DFT results

We ran HSE06 on r2SCAN geometries on a metal with a share of the trapped electrons at an O vacancy holding one H (charge -1; with two electrons trapped on metals) in amorphous GaZnO_x (Ga/Zn = 1/5) (remark: such values missed their lab check; a learned potential made the glass; some sites may ionize in a larger cell; most sites are probably less stable than at charge +1) and found that its site-averaged magnitude of the ⁷¹Ga NMR quadrupolar coupling C_Q (14 such Ga sites) is 24.2 MHz, its absolute ⁷¹Ga C_Q (lowest of 14 sites where that metal is Ga) is 12.8 MHz, its absolute ⁷¹Ga C_Q (highest of 14 sites where that metal is Ga) is 36.9 MHz and its 1σ spread of the ⁷¹Ga NQCC (C_Q, absolute value) across 14 Ga-occupied sites is 6.4 MHz.

We ran LAK on r2SCAN geometries on a metal with a share of the trapped electrons at an O vacancy holding one H (charge -1; with two electrons trapped on metals) in amorphous oxide with a metal composition of In:Ga:Zn = 3:1:1 (remark: such values missed their lab check; a learned potential made the glass; most sites may ionize in a larger cell; some sites aren't minima in HSE06; some sites include a lasting rearrangement of the glass; most sites are probably less stable than at charge +1) and found that its site-averaged magnitude of the ⁷¹Ga NMR quadrupolar coupling C_Q (14 such Ga sites) is 19.7 MHz, its absolute ⁷¹Ga C_Q (lowest of 14 sites where that metal is Ga) is 9.6 MHz, its absolute ⁷¹Ga C_Q (highest of 14 sites where that metal is Ga) is 36.3 MHz and its 1σ spread of the ⁷¹Ga NQCC (C_Q, absolute value) across 14 Ga-occupied sites is 7.2 MHz.

When the nearest metal to an H on metal at interstitial H (charge -1) in amorphous InGaZnO4 is calculated with HSE06 on r2SCAN geometries (remark: such values missed their lab check; a learned potential made the glass; some sites aren't minima in HSE06; some sites include a lasting rearrangement of the glass; most sites probably have a lower form), the site-averaged magnitude of the ⁷¹Ga NMR quadrupolar coupling C_Q (18 such Ga sites) is 19.9 MHz, the absolute ⁷¹Ga C_Q (lowest of 18 sites where that metal is Ga) is 6.7 MHz, the absolute ⁷¹Ga C_Q (highest of 18 sites where that metal is Ga) is 37.7 MHz, the 1σ spread of the ⁷¹Ga NQCC (C_Q, absolute value) across 18 Ga-occupied sites is 9.3 MHz and the mean magnitude of the ⁷¹Ga quadrupole coupling constant C_Q over the 8 sites bonded to 4 O and 1 H is 22.4 MHz.

When the nearest metal to an H on metal at an O vacancy holding one H (charge -1; with two electrons trapped on metals) in amorphous InGaO_x (In/Ga = 2/1) is calculated with r2SCAN meta-GGA (remark: such values missed their lab check; a learned potential made the glass; most sites may ionize in a larger cell; some sites aren't minima in HSE06; some sites include a lasting rearrangement of the glass; most sites are probably less stable than at charge +1), the site-averaged magnitude of the ⁷¹Ga NMR quadrupolar coupling C_Q (15 such Ga sites) is 15.7 MHz, the absolute ⁷¹Ga C_Q (lowest of 15 sites where that metal is Ga) is 7.7 MHz, the absolute ⁷¹Ga C_Q (highest of 15 sites where that metal is Ga) is 34.5 MHz, the 1σ spread of the ⁷¹Ga NQCC (C_Q, absolute value) across 15 Ga-occupied sites is 8.9 MHz, the mean magnitude of the ⁷¹Ga quadrupole coupling constant C_Q over the 5 sites bonded to 3 O and 1 H is 17.8 MHz and the mean magnitude of the ⁷¹Ga quadrupole coupling constant C_Q over the 8 sites bonded to 4 O and 1 H is 16.1 MHz.

We ran HSE06 on r2SCAN geometries on a metal with a share of the trapped electrons at an O vacancy (charge 0) in amorphous GaZnO_x (Ga/Zn = 1/2) (remark: such values missed their lab check; a learned potential made the glass; some sites include a lasting rearrangement of the glass) and found that its site-averaged magnitude of the ⁷¹Ga NMR quadrupolar coupling C_Q (27 such Ga sites) is 20.8 MHz, its absolute ⁷¹Ga C_Q (lowest of 27 sites where that metal is Ga) is 5.7 MHz, its absolute ⁷¹Ga C_Q (highest of 27 sites where that metal is Ga) is 31.0 MHz, its 1σ spread of the ⁷¹Ga NQCC (C_Q, absolute value) across 27 Ga-occupied sites is 7.5 MHz, its mean absolute quadrupolar coupling constant C_Q (e²qQ/h) of ⁷¹Ga over the 24 sites with 3 O neighbours is 21.2 MHz and its mean absolute quadrupolar coupling constant C_Q (e²qQ/h) of ⁷¹Ga over the 3 sites with 4 O neighbours is 17.9 MHz.